Simulation summary

Calculations on double perovskite Sr$_2$NiTeO$_6$ (space group C2/m) with r2SCAN+U yield a maximum spin moment within an atomic sphere of 1.71 Bohr magnetons.
With DFT (r2SCAN), we obtain for the Co-Ir-Pt compound Co$_3$Ir$_2$Pt$_2$ (space group C2/m) a volume per atom of 13 Å³ per atom.
Calculations on La$_5$Ge$_2$Sb (space group I4/mcm) with DFT (r2SCAN) yield a nearest-neighbour La–Ge distance of 3.07 Å and a nearest-neighbour La–Sb distance of 3.52 Å.
Calculations on the La-Mg-Pt-Al compound La$_2$MgPt$_3$Al$_4$ (space group P$\bar{4}$m2) with DFT (r2SCAN) yield a formation energy from the elements of -1.0 eV/atom.
With DFT (r2SCAN), we obtain for the La-Pt-Zn compound La$_2$PtZn (space group P2$_1$/m) an elastic stiffness constant C$_{11}$ of 75.3 GPa, an elastic stiffness constant C$_{12}$ of 49.9 GPa, an elastic stiffness constant C$_{13}$ of 52.3 GPa, an elastic stiffness constant C$_{22}$ of 85.5 GPa, an elastic stiffness constant C$_{23}$ of 52.8 GPa and an elastic stiffness constant C$_{33}$ of 72.8 GPa.
Calculations on C$_4$H$_{16}$Cl$_2$CuN$_4$O$_8$ (space group P$\bar{1}$) with r2SCAN+rVV10 shifted to the HSE06 gap yield a threshold energy for direct absorption of 1 per micrometer of 6.42 eV, a calculated absorption edge offset above E$_g$ of 2.44 eV, a threshold energy for direct absorption of 10 per micrometer of 6.98 eV, a direct-transition absorption coefficient α(589 nm) of 0.00 per μm and a theoretical maximum power conversion efficiency of a 0.5 μm thick solar cell from direct absorption of 0.0 %.
With DFT (r2SCAN), we obtain for the Y-Co-Ag compound YCoAg (space group Cmcm) a magnetic moment per atom of 0.0 Bohr magnetons per atom.
Calculations on K3Cr2Br9 (space group P63/m) with r2SCAN+U+rVV10 yield an electric field gradient V$_{zz}$ at Cr of -0.10 ×10²¹ V/m², a (V$_{xx}$ − V$_{yy}$)/V$_{zz}$ at the Cr site of 0.35, a Cr quadrupolar coupling constant C$_Q$ (absolute value) of 0.363 MHz and a highest-frequency Cr NQR line of 0.185 MHz.